Simulation summary

Q: What does RPBE//r2SCAN+rVV10 give for the etch step (*O)3SiF + HF(g) → (*O)2SiF2 + *OH (HF breaking the Si-O back bond; biaxially strained by -4%) on α-cristobalite SiO2(101) with 4.9 single silanols per nm² (1.50 nm² cell) (remark: r2SCAN+rVV10 missed its lab check on barriers)?
A: The activation barrier relative to the adsorbed reactants is 1.73 eV, the transition-state energy relative to the separated reactants is 1.36 eV and the back-reaction barrier is 0.74 eV.